MACE-MPA-0 (machine-learned potential) run on Li2NbOsN6 (lithium niobium osmium nitride) in R-3 finished: mean atomic volume = 12.3 Å³ per atom